Computed values

Ta2WTi2C5 in R3m, neutral C_i, 40-atom supercell
functional: PBEsol
density of states within about 0.4 eV of the Fermi level: 0.269 states/eV per atom

Ti2LaO6 in I-42m
functional: LDA
energy of formation: -3.21 eV per atom

GaZn4Ti4Zr4Si3 in I222
functional: PET-MAD-S 1.6 (machine-learned potential)
volume: 16.5 Å³ per atom

CuAcF6 in R-3m
functional: r2SCAN
energy of formation: -3.13 eV per atom

MgZn7O8 in I-42m
functional: HISS
calculated widest gap near the Fermi level: 3.632 eV
calculated gap between filled and empty levels: 3.632 eV

Ga5InTe4S2 in Cm, 2D slab, 1L
functional: PBEsol+D3(BJ)
remark: doubtful
ionization potential: 5.25 eV

HfTi7S8 in P-6m2
functional: r2SCAN
density of states within about 0.4 eV of the Fermi level: 0.244 states/eV per atom
energy of mixing from TiS and HfS in the P-6m2 structure: 4.197 meV/atom

Ir3Rh, (111) film, about 9 Å thick, with Zr for the outermost Rh
functional: HSE06
remark: doubtful
density of states within about 0.2 eV of the Fermi level: 0.639 states/eV per atom

BiGaSn6 in P4/mmm
functional: r2SCAN
density of states within about 0.4 eV of the Fermi level: 0.548 states/eV per atom

ZnHg2CdS4 in I-42m
functional: PBEsol
elastic Debye temperature: 208.2 K

Sn2Pb3S2Te3(0 1 0) surface in Cm, 8.7 Å thick
functional: r2SCAN
calculated band gap: 0.99 eV

AgYSrSe3 in P2_1/m
functional: HSE06
calculated band gap: 1.67 eV

AlMn2Cr in P4/mmm, Ga_Al, dopant: Ga, 25%
functional: PBEsol+DMFT
largest lasting moment of a d shell in the paramagnet: 3.004 μB
largest instantaneous moment of a d shell: 3.376 μB

RuWHfC in P-6m2, neutral W_i, 32-atom supercell
functional: r2SCAN
largest shift of a host atom: 2.472 Å

Ga2SSeTe in Cc, (010) surface, 13.7 Å film
functional: PBEsol
electron affinity: 4.49 eV

Ra2ScCuO4 in P4/mmm, Mn substituting for Sc, 1 in 4
functional: HSE06
remark: doubtful: it includes the strain energy of another functional's geometry
substitution energy: 4.51 eV

Hf2SrBaO6 in Pm
functional: HSE06
volume: 21.2 Å³ per atom

Al5Rh2 in P6_3/mmc, Cd_Al (next to 6 Al and 6 Rh), sublattice concentration 1/20
functional: r2SCAN
density of states within about 0.4 eV of the Fermi level: 0.234 states/eV per atom

Eu2PBr in R-3m
functional: HSE06
largest spin moment on one atom: 6.703 μB

AlPt3Ca2Ge4 in P-4m2, neutral v_Pt (5-fold site), 30-atom supercell
functional: r2SCAN+SOC
density of states within about 0.4 eV of the Fermi level: 0.366 states/eV per atom

Mg5PtZn4 in P4/mmm
functional: r2SCAN
lattice constant a: 3.186 Å
lattice constant c: 16.65 Å

ZnWO4 in P21/c
functional: HISS
remark: doubtful: the cells may differ in a second way, such as a distortion that only some of them made, so their differences needn't come from the stated change
calculated band gap: 2.74 eV

SnAl5Ca2Sr3 in P-6m2
functional: r2SCAN
lattice constant a: 5.742 Å
lattice constant c: 10.65 Å

hexagonal palladium monotelluride, I_Te, sublattice concentration 1/16
functional: r2SCAN+SOC
density of states within about 0.4 eV of the Fermi level: 0.517 states/eV per atom

TiCo2Al, (100) film, about 9 Å thick (on the ordered crystal's own axes)
functional: vdW-DF-C09
remark: doubtful: the cells may be in different spin or electronic states, so their differences needn't come from the stated change
density of states within about 0.2 eV of the Fermi level: 0.986 states/eV per atom

rhombohedral LaGaO3 in R-3c, P substituting for O, 16.7% P
functional: LAK
net spin moment of the cell: 1 μB
largest spin moment on one atom: 0.337 μB

Sn3GaSc2(1 0 1) surface in I4_1/amd, 8.2 Å thick
functional: optPBE-vdW
calculated band gap: 0.00 eV

CuMgP in P-62m
functional: PBEsol
calculated band gap: 0.00 eV

ordered In0.75Ga0.25S in P2/m, As_S (site 1 of 4), sublattice concentration 1/16
functional: HSE06
calculated widest gap near the Fermi level: 1.354 eV
calculated gap between filled and empty levels: 0.000 eV

NiVBaAsP in C222_1
functional: optB88-vdW
remark: doubtful: it includes the strain energy of another functional's geometry
energy of formation: -0.87 eV per atom

CuSbF6 in Fm-3m, neutral Cu interstitial, 32-atom cell
functional: LDA
density of states within about 0.4 eV of the Fermi level: 0.479 states/eV per atom
spin polarisation near the Fermi level: -10.44 %
net spin moment of the cell: 0.143 μB
largest spin moment on one atom: 0.140 μB

ZnRh2La2(0 0 1) surface in C2/c, 11.5 Å thick
functional: r2SCAN+D3(BJ)
surface energy: 1.57 J/m²